DFT-HSE06 predicts that Si3Ge2Sn in P3m1 (-0.8% uniaxial strain along [0001]) has an average transverse strain of 0.131 %.
DFT-r2SCAN predicts that GeSi2 in P3m1 (+2.4% uniaxial strain along [0001]) has an average transverse strain of -0.346 %.
DFT-r2SCAN predicts that Cs2HfBr5I in I4mm (-1% uniaxial strain along [110]) has an average transverse strain of 0.348 %.
r2SCAN+D3(BJ) gives beta-V2O5 (+2.4% uniaxial strain along [100]) an average transverse strain of -0.447 %.
DFT-r2SCAN gives α-GeTe in R3m (+2% uniaxial strain along [11-20]) an average transverse strain of -0.617 %.
DFT-HSE06 gives BeCdSi2As4 in I-4 (-0.75% uniaxial strain along [001]) an average transverse strain of 0.241 %.
DFT-r2SCAN gives Fe2CrCSn in P4/mmm (+3% uniaxial strain along [001]) an average transverse strain of -0.260 %.
DFT-r2SCAN predicts that ordered ScTe0.5Se0.5 in P-6m2 (+4.5% uniaxial strain along [0001]) has an average transverse strain of -1.774 %.
r2SCAN+D3(BJ) gives Cu2Bi2O2SSe in P4mm (+1.2% uniaxial strain along [001]) an average transverse strain of -0.332 %.
DFT-r2SCAN predicts that Sn2Ge2SSe3 in R3m (-1.5% uniaxial strain along [11-20]) has an average transverse strain of 0.804 %.
DFT-r2SCAN gives ZnIn2TiO6 in R3 (-4.5% uniaxial strain along [0001]) an average transverse strain of 0.900 %.
DFT-HSE06 gives SrCO3 in R3m (+0.75% uniaxial strain along [0001]) an average transverse strain of -0.105 %.
DFT-r2SCAN gives hcp Ru in P63/mmc (-1.5% uniaxial strain along [0001]) an average transverse strain of 0.389 %.
DFT-r2SCAN predicts that Ta3ZrW2 in P4/mmm (+1% uniaxial strain along [001]) has an average transverse strain of -0.287 %.
DFT-PBEsol gives VFeSb in P63/mmc (-1.5% uniaxial strain along [1-100]) an average transverse strain of 0.563 %.
DFT-r2SCAN predicts that ordered Sn0.5Ge0.5 in P63mc (+1% uniaxial strain along [0001]) has an average transverse strain of -0.155 %.